Au3In [P-6m2] / DFT (r2SCAN) (remark: doubtful: it includes the strain energy of another functional's geometry) / energy relative to the P-3m1 structure 19.44 meV/atom
SnGe [P2, #3] / DFT (PBEsol) / density of states within about 0.4 eV of the Fermi level 0.400 states/eV per atom
Co$_3$Ru$_4$ [R$\bar{3}$m, #166] / DFT (LDA) (remark: doubtful: it includes the strain energy of another functional's geometry) / energy of formation 0.19 eV per atom
IrCoAl4 [Cmmm], +0.75% uniaxial strain along [100] / DFT (PBEsol) / volume 15.8 Å³ per atom